First-principles data

formula  space group  case  functional  remark  result
Ge2 O8 Si1 Sn1  No. 12  ε_biax = +3% in the (001) plane  r2SCAN+D3(BJ)  -  direction-averaged hole mass m_h (harmonic mean) 1.540 mₑ
Ba2 O6 Sn1 Zr1  No. 123  -  LDA  -  direction-averaged hole mass m_h (harmonic mean) 1.220 mₑ
Hf2ZrSnO8  Cmmm  at 3 GPa  PBE  -  direction-averaged hole mass m_h (harmonic mean) 1.890 mₑ
Bi1 Sb3 Se4 Te2  No. 6  -  TPSS  -  direction-averaged hole mass m_h (harmonic mean) 0.123 mₑ
Al6 Ga1 N7  No. 160  pressurized to 20 GPa  PBE+D3  -  direction-averaged hole mass m_h (harmonic mean) 0.761 mₑ
In1 N4 Sc1 Y2  No. 119  -  AM05  -  direction-averaged hole mass m_h (harmonic mean) 0.404 mₑ
Mo1 S1 Se1  No. 187  uniaxially strained by -1% along [11-20]  r2SCAN+rVV10  -  direction-averaged hole mass m_h (harmonic mean) 0.760 mₑ
Br1 Cl1 H4 Mg1 O2  No. 8  at the lattice parameters of H4MnO2BrCl  PBE+U  doubtful  direction-averaged hole mass m_h (harmonic mean) 1.558 mₑ
Ge4N4OS  Cm  -  r²SCAN  -  direction-averaged hole mass m_h (harmonic mean) 2.101 mₑ
As1 Ge2 P3 Zn2  No. 5  pressurized to 4.5 GPa  PBE+D3  -  direction-averaged hole mass m_h (harmonic mean) 0.195 mₑ
Ga1 In1 O6 Sc2  No. 146  -  PBE  doubtful  direction-averaged hole mass m_h (harmonic mean) 1.500 mₑ
ordered Mg0.8Zn0.2O  No. 87  -  PBE  doubtful  direction-averaged hole mass m_h (harmonic mean) 2.520 mₑ
Mo2 S3 Te5 W2  No. 6  uniaxially strained by +1.5% along [100]  LDA  -  direction-averaged hole mass m_h (harmonic mean) 1.852 mₑ
ordered MoS1.5Se0.5  -  two-dimensional (2D) nanosheet  r²SCAN  -  direction-averaged hole mass m_h (harmonic mean) 2.807 mₑ
Al1 Ga2 In1 O6  No. 8  +2% strain along [001], no Poisson relaxation  LDA  -  direction-averaged hole mass m_h (harmonic mean) 3.059 mₑ
La2 Lu1 O6 Y1  No. 156  -3% (0001) biaxial strain, out-of-plane dimension fixed  PBEsol  doubtful  direction-averaged hole mass m_h (harmonic mean) 1.458 mₑ; strain energy per atom 33.39 meV/atom
Hf1 S1 Se1  No. 12  +2.25% [010]/[001] shear strain  optB88-vdW  -  direction-averaged hole mass m_h (harmonic mean) 0.272 mₑ; strain energy per atom 2.081 meV/atom; τ_shear 1.244 GPa
Be3CaO4  I-42m  -  r²SCAN  doubtful  direction-averaged hole mass m_h (harmonic mean) 4.306 mₑ
MgZn2O3  Cc  -  optB88-vdW  -  direction-averaged hole mass m_h (harmonic mean) 0.767 mₑ
Ag2 S6 Ti1 W1  No. 146  at the lattice parameters of Ag2HfWS6  rev-vdW-DF2  -  direction-averaged hole mass m_h (harmonic mean) 0.962 mₑ
Bi2 Pb1 Se4  -  two-dimensional (2D) nanosheet  r²SCAN  doubtful  direction-averaged hole mass m_h (harmonic mean) 0.327 mₑ
Br1 In2 Sb1  -  two-dimensional (2D) nanosheet, at the lattice parameters of In2SbCl  RPBE  doubtful  direction-averaged hole mass m_h (harmonic mean) 0.789 mₑ
cubic BaTiO3  -  ε_biax = +2% in the (001) plane  PBE  doubtful  direction-averaged hole mass m_h (harmonic mean) 1.200 mₑ
In1 O3 Sc1  No. 9  at the lattice parameters of ScBiO3  LDA  doubtful  direction-averaged hole mass m_h (harmonic mean) 1.683 mₑ
ordered Ge0.75Si0.25O2  No. 10  +2.4% (010) biaxial strain, out-of-plane dimension fixed  PW91  -  direction-averaged hole mass m_h (harmonic mean) 1.375 mₑ
Pt2 S7 Se1 Sn2  No. 8  -  PBE+D3(BJ)  -  direction-averaged hole mass m_h (harmonic mean) 0.583 mₑ
ordered Ga0.625Al0.375N  No. 8  +2% strain along [001], no Poisson relaxation  PBEsol  -  direction-averaged hole mass m_h (harmonic mean) 0.548 mₑ; strain energy per atom 4.338 meV/atom; uniaxial stress σ (positive in tension) 6.415 GPa
O2 Si1  No. 33  -  PBE  doubtful  direction-averaged hole mass m_h (harmonic mean) 2.304 mₑ
Al1 Cu2 Ga1 S4  No. 82  ε_biax = +2.25% in the (001) plane  PBE+D3(BJ)  -  direction-averaged hole mass m_h (harmonic mean) 0.531 mₑ
ordered Hf0.25Zr0.75O2  No. 38  -  PBE  doubtful  direction-averaged hole mass m_h (harmonic mean) 1.584 mₑ
B2 C1 S1  No. 160  pressurized to 3 GPa  LDA  -  direction-averaged hole mass m_h (harmonic mean) 0.389 mₑ
beta-Si3N4  -  uniaxially strained by +2.4% along [1-100]  PBEsol  -  direction-averaged hole mass m_h (harmonic mean) 1.049 mₑ; strain energy per atom 5.857 meV/atom; uniaxial stress σ (positive in tension) 7.690 GPa